r2SCAN ΔSCF gives an O atom (neighbours Ga at 1.82 Å (which has 5 O), Zn at 1.94 Å (4 O), In at 2.09 Å (5 O); 2.69 Å from the defect) at an O vacancy holding one H (charge -1; as H on metal; the missing O was bonded to 2 In and 2 Zn; nearest metals Zn at 1.6 Å, Zn at 2.2 Å, In at 2.3 Å, In at 2.6 Å and Zn at 3.1 Å) in amorphous-phase InGaZnO4 (remark: not checked against measurements; a learned potential made the glass; it may ionize in a larger cell; metals trap two of the electrons, and in HSE06 such forms are almost never as stable as charge +1; includes a lasting rearrangement of the glass; without the cell's charged background, about 0.2 eV higher per unit of positive charge) an EB(O 1s) − ⟨EB(O 1s, defect-free film)⟩ of -0.50 eV.
r2SCAN ΔSCF on r2SCAN+rVV10 geometries predicts that an O atom (in C2H4O2; bonded to H and C) of reacted acetic acid (turned into C3H7O2 (with CH3 from the slab, on Si)) on low-cristobalite SiO2 (101) facet carrying trimethylsilyloxy groups at 2.4/nm² and OH at 2.4/nm² (coverage 0.61 per nm²) (remark: not checked against measurements; one of several forms of this termination; other products may be lower) has an O 1s BE shift (ref. O bound to H and C in AcOH gas) of -2.58 eV, an initial-state part of the O 1s shift (relative to O bonded to H and C in gaseous AcOH) of -1.31 eV and a final-state (screening) part of the O 1s shift (relative to O bonded to H and C in gaseous AcOH) of -1.27 eV.
PBEsol ΔSCF on r2SCAN+rVV10 geometries predicts that an O atom (in C6H15O3Si; bonded to C and Si, and to Mo of the surface) of reacted Si(OEt)4 (split into C6H15O3Si (on Mo and O) and C2H5O (on Mo)) on Mo(110) with one threefold-site O atom per two top-layer Mo atoms (2×1 periodicity) (coverage 0.89 per nm²) (remark: not checked against measurements; other products may be lower) has a core-level O 1s binding-energy shift (relative to O bonded to C and Si in gaseous Si(OEt)4, after adding the adsorbate-free surface's work function) of 0.28 eV.
HSE06 ΔSCF on r2SCAN geometries gives a missing O atom next to In incorporated on the Hf sublattice in monoclinic HfO2 (charge -1, on the O site with 3 Hf at 2.04 to 2.14 Å, atom: O with 2 Hf at 2.01 to 2.09 Å and 1 In at 2.18 Å, 2.2 Å from the defect) (remark: such values missed their lab check) an O 1s binding energy shift with respect to the corresponding site in the pristine bulk of -0.67 eV and an O 1s binding energy minus its site-averaged value in the defect-free lattice of -0.93 eV.
HSE06 ΔSCF on r2SCAN geometries predicts that an O atom (neighbours Zn at 1.93 Å (which has 4 O), Zn at 1.97 Å (3 O), In at 2.18 Å (5 O), In at 2.34 Å (5 O); 2.77 Å from the defect) at an O vacancy (charge 0; the missing O was bonded to 2 In and 1 Zn; nearest metals Zn at 1.7 Å, In at 1.7 Å, In at 2.1 Å, In at 3.2 Å and In at 3.4 Å) in amorphous In-Zn-O with In:Zn = 1:1 (remark: not checked against measurements; a learned potential made the glass) has an EB(O 1s) − ⟨EB(O 1s, defect-free film)⟩ of 0.20 eV.
r2SCAN ΔSCF on HSE06 geometries gives an O atom (bonded to 1 H at 0.97 Å, 2 Hf at 2.21 to 2.26 Å and 1 Zr at 2.39 Å; bonded to the added H; 3.2 Å into the orthorhombic Hf0.5Zr0.5O2 from the interface) at interstitial H (charge +1; 4.0 Å into the orthorhombic Hf0.5Zr0.5O2 from the interface) in a stack of o-phase Hf0.5Zr0.5O2(100) on an amorphous SiO2 layer (remark: atoms' shifts narrowly missed their lab check; one small model of the interface; the alloy is an ordered stand-in) an O 1s CLS vs. the same atom with the defect absent of 2.15 eV.
HSE06 ΔSCF on r2SCAN geometries predicts that an O atom (neighbours Ga at 1.94 Å (which has 5 O), Zn at 2.05 Å (4 O), In at 2.21 Å (5 O), In at 2.23 Å (6 O); 2.57 Å from the defect) at an O vacancy (charge +2; the missing O was bonded to 3 In and 1 Zn; nearest metals Zn at 2.1 Å, In at 2.4 Å, In at 2.7 Å, In at 2.8 Å and Ga at 3.2 Å) in amorphous In-Ga-Zn-O (In:Ga:Zn = 4:1:1) (remark: not checked against measurements; a learned potential made the glass; includes a lasting rearrangement of the glass; without the cell's charged background, about 0.2 eV higher per unit of positive charge) has an EB(O 1s) − ⟨EB(O 1s, defect-free film)⟩ of 0.74 eV.